DFT results

chalcopyrite zinc tin diphosphide [I-42d, #122] by AMSET without the carriers' screening of phonons (r²SCAN's bands fitted to HSE06's, with spin-orbit coupling) → fraction of hole scattering due to polar phonons in the pure crystal at 600 K 85 %, thermoelectric power factor (PF) anisotropy ratio, best/worst axis, with hole doping optimized for the best axis (AMSET, T = 600 K) 1.1, AMSET best-axis power factor S²σ at optimal hole doping at 600 K 53.7 μW/(cm K²), AMSET electrical conductivity at 600 K for a hole concentration of 10¹⁹ cm⁻³ 92 S/cm, hole mobility at p = 10¹⁹ cm⁻³ and 600 K (AMSET) 57 cm²/Vs
Cs₃Nd(PO₄)₂ [P2₁/m, #11] by HSE06 (remark: 4f levels left out) → computed minimum direct band gap 6.66 eV, bandgap calculated with spin–orbit coupling (SOC) 6.53 eV
Rb2KFeF6 [Fm-3m] by r²SCAN+U → ΔEf -2.9 eV per atom
Cd₂SeS [P3m1, #156] by r²SCAN+rVV10 → mass density 5.23 g/cm3, decomposition energy (negative if stable) 7 meV/atom, cohesive energy 2.86 eV per atom
GaSb₃Se₆ [P2₁/m, #11] by r²SCAN+rVV10 → bulk modulus B 23 GPa
LaB6 [Pm-3m] by r²SCAN → fraction of the positive contribution to thermal expansion canceled by modes with negative Grüneisen parameters at 300 K (r2SCAN) 0.00 %, r2SCAN full-QHA average linear CTE at 300 K 5.3 ppm/°C, mean (∂P/∂T)_V (300–1000 K, r2SCAN) 3.81 MPa/K [observed: linear thermal expansion coefficient 6.4 10⁻⁶/K (293 to 1073 K)]
SrY2S4 [Pnma] by G0W0 with spin-orbit coupling → computed E_gap 3.3 eV [observed: band gap 3.1 eV (orthorhombic)]
RbLuCdTe₃ [Cmcm, #63] by r²SCAN+rVV10 → mass density 6.09 g/cm3, decomposition energy (negative if stable) 7 meV/atom, cohesive energy 3.59 eV per atom
Sc₈C₃OS₄ [R-3m, #166], (01-12) slab by PBEsol → surface energy 1.0 J/m²
PbTi₂O₆ [Pbcn, #60] by HSEsol → average volume per atom 11 Å3/atom
Ga₄SnSb₂Se [I-42m, #121] by HSE06 → HSE06 conduction-band complexity factor 1, minimum eigenvalue of the electron effective mass tensor at the HSE06 level 0.05 m₀, largest principal electron effective mass (HSE06) 0.06 m₀, minimum vertical separation between the two lowest conduction bands near the CBM (HSE06) 0.64 eV, assured electron Fermi-surface complexity factor Nv*K* at the HSE06 level 0.9, assured electron DOS mass mde calculated with the HSE06 hybrid functional 0.04 m₀
ZrTi₂Ni [Cmcm, #63], (011) slab, nonmagnetic calculation by r²SCAN → surface energy 2.1 J/m²